Computed values

orthorhombic Au1 Hf1 N1 Zr1 (space group Cmcm, no. 63)
functional: r²SCAN
bare Drude plasma energy: 3.26 eV
minimum unscreened plasma energy over polarizations: 2.51 eV
lowest plasmon energy ħω_pl: 15.06 eV
plasmonic quality factor −ε1/ε2 at 633 nm: 0.01
solar energy absorption of an opaque layer: 45 %
T_lum (film thickness 10 nm): 23 %

rhombohedral C3 Cl4 La8 N1 (space group R-3m, no. 166)
functional: r²SCAN
bare Drude plasma energy: 3.08 eV
minimum unscreened plasma energy over polarizations: 1.34 eV
lowest plasmon energy ħω_pl: 11.42 eV
solar energy absorption of an opaque layer: 61 %
T_lum (film thickness 10 nm): 70 %
hyperbolic bandwidth: 0.85 eV

tetragonal B1 Sc2 Sn1 Zr1 (space group P4/mmm, no. 123)
functional: r²SCAN
bare Drude plasma energy: 3.03 eV
minimum unscreened plasma energy over polarizations: 2.89 eV
lowest plasmon energy ħω_pl: 15.70 eV
solar energy absorption of an opaque layer: 52 %
T_lum (film thickness 10 nm): 21 %
hyperbolic bandwidth: 0.00 eV

tetragonal Ba2 Pd1 Sr2 (space group P4/mmm, no. 123)
functional: r²SCAN
bare Drude plasma energy: 2.57 eV
lowest plasmon energy ħω_pl: 5.36 eV
plasmonic quality factor −ε1/ε2 at 633 nm: 1.1
solar energy absorption of an opaque layer: 43 %
T_lum (film thickness 10 nm): 60 %
hyperbolic bandwidth: 0.00 eV